| formula | space group | case | functional | result |
|---|---|---|---|---|
| Cu3Sb0.125As0.875S4 | I-42m | random alloy | HSE06 | calculated band gap 0.69 eV |
| Ca(H2SO4)2(HSO4)2 | #2 | - | r²SCAN+rVV10 | energy above the convex hull 4 meV/atom; cohesive energy per atom 4.25 eV atom⁻¹; D_calc 2.26 g/cc |
| CaZn2As2(0001) | #164 | top layer Zn, then As | r2SCAN | half the trace of the surface stress tensor (tensile positive) 0.5 N/m |
| magnesium perchlorate (Mg(ClO4)2) | #14 | (011) facet, top layer O, then half a layer of O, Cl and 2 O, from the bulk band edges | HSE06 | ionisation energy 10.58 eV |